DFT results

According to r2SCAN meta-GGA, a freestanding NW (wire axis ∥ [10-10], D = 1.19 nm) of WC (space group P-6m2) (periodic W27C27 cell of 54 atoms, current parallel to the wire, at 300 K) (remark: not checked against measurements; magnetic here, unlike the bulk, perhaps spuriously; the k-mesh may miscount a channel) has a Sharvin conductance of 2.30 G₀, a Sharvin conductance per unit area of 0.159 ×10¹⁵ S/m², a (G_bal/A)/(G_bal/A)_bulk of 0.603, a ratio of electrical conductivity to that of the bulk for a common constant relaxation time of 0.178 and a ratio of majority-spin to total ballistic conductance of 50 %. According to DFT-LDA, polar orthorhombic (Pca21) ZrO2 with Sc on 12.5% of the cation sites and compensating vacancies on 3.12% of the O sites (stress-free, one quasi-random Zr28Sc4O62 cell, single domain, axis 1 the long one and 3 along the polarization as counted from fluorite) (remark: not checked against measurements; the polar phase is strongly distorted; functionals disagree widely) has a 33 component of the piezoelectric strain tensor d of -0.3 pm/V and an effective d33,f of a film clamped by its substrate, along c of 1.36 pm/V. At the r²SCAN+rVV10 level, a surface Mo atom (bonded to H and 10 Mo, and to C and Hf of the adsorbate; 0.1 Å above the adsorbate-free surface's top heavy atom; one of 2 alike) beside reacted HfCp2Me2 (split into C11H13Hf (on Mo) and CH3 (on Mo)) on clean Mo(110) (θ = 0.89 nm⁻²) (remark: other products may be lower) shows a bonded Mo–H distance of 2.01 Å, a shortest Mo-Mo bond distance of 2.71 Å, a max. Mo-Mo bond distance of 3.18 Å, a length of the Mo-C bond to the adsorbed species of 2.50 Å and a length of the Mo-Hf bond to the adsorbed species of 3.15 Å. According to r²SCAN on HSE06 geometries, the (P_Si + C_i) complex in 4H-SiC (space group P63mc) (4H polytype, charge +1, spin 1, on the hexagonal site of Si, about Cs symmetry, nucleus: C with 4 Si at 1.85 to 1.89 Å, 2.73 Å from the atom with the most spin, mean of 2 alike) has a Voronoi spin population of the atom of 0.038 electrons. According to RPBE//rev-vdW-DF2, the surface step CH2C(CH)C(CH2)CH2(ads) → CH2C(CH2)C(CH)CH(ads) + H(ads) on CsCl-structured RuSi(110) with mixed Ru/Si termination has an intrinsic activation energy of the surface step, from the adsorbed reactant of 0.75 eV. At the PBEsol (partly with r²SCAN force constants) + T-matrix and Boltzmann transport level, P on In's site in ZnInGaO4 (space group R3m) (ordered model, charge +2, no free-carrier scattering, 1e20 defects/cm³) (remark: the same calculation in r2SCAN missed its lab check on dopants that give free carriers; the real, disordered material conducts heat much less well) shows a mean phonon-defect scattering rate τ⁻¹ at 0.5 THz from the mass perturbation V_M alone of 0.0086 ns⁻¹, a mean phonon-defect scattering rate τ⁻¹ at 1 THz from the mass perturbation V_M alone of 0.13 ns⁻¹, a mean phonon-defect scattering rate τ⁻¹ at 1.5 THz from the mass perturbation V_M alone of 0.66 ns⁻¹, a mean phonon-defect scattering rate τ⁻¹ at 2 THz from the mass perturbation V_M alone of 1.4 ns⁻¹, a mean phonon-defect scattering rate τ⁻¹ at 3 THz from the mass perturbation V_M alone of 10 ns⁻¹ and a mean phonon-defect scattering rate τ⁻¹ at 4 THz from the mass perturbation V_M alone of 24 ns⁻¹. According to a collision-limit estimate on ωB97M-V//PBE0-D3(BJ), the gas-phase reaction AlCl2(NSi2H6) → AlCl2 + NSi2H6 (NSi2H6: disilylamido) (remark: not checked against measurements) has a common logarithm of an upper bound on the high-pressure-limit rate constant in s⁻¹ at 200 °C of -32.4, a common logarithm of an upper bound on the high-pressure-limit rate constant in s⁻¹ at 300 °C of -23.4 and a common logarithm of an upper bound on the high-pressure-limit rate constant in s⁻¹ at 400 °C of -17.1. According to r²SCAN with semicore states, an O atom (bonded to 2 In, 1 Ga and 1 Zn at 1.95 to 2.26 Å) in amorphous In-Ga-Zn-O (In:Ga:Zn = 2:3:1) (sample 2, generated by quenching, no defect introduced) (remark: such values missed their lab check; a learned potential made the glass) has an oxygen-17 quadrupolar coupling C_Q of 2.52 MHz. According to RPBE//rev-vdW-DF2, the elementary step SiCl2I2* → SiCl2I* + I* at the Ni/Si-terminated (111) surface of NiSi (remark: not checked against measurements) has a reaction energy relative to isolated adsorbed species, without coadsorbate interactions of -1.50 eV. At the r2SCAN meta-GGA level, Cu (space group Fm-3m) (under a constant hydrostatic pressure of 4 GPa, in shear on (111) along [11-2], other stresses relaxed, stress and strain counted from the hydrostatic state) shows an enthalpy per atom relative to the unsheared state at a shear strain of 15.8% of 20.6 meV/atom and an enthalpy per atom relative to the unsheared state at a shear strain of 17.5% of 23.6 meV/atom. At the a collision-limit estimate on CCSD(T)//PBE0-D3(BJ) with Lindemann falloff level, the gas-phase reaction AlCp → Al + Cp (remark: not checked against measurements) shows an upper bound on the rate constant as log10(k/s⁻¹), 300 °C, 100 Pa N2 of -17.2. At the ωB97M-V/C-PCM//B3LYP-D4 with no outer waters and a literature proton hydration energy level, [CrO2Cl(OH)] = [CrO3Cl]⁻ + H⁺ in aqueous solution (remark: the same calculation in ωB97M-V/SMD missed its lab check) shows an acid dissociation constant (pKa) at 25 °C of -10.3.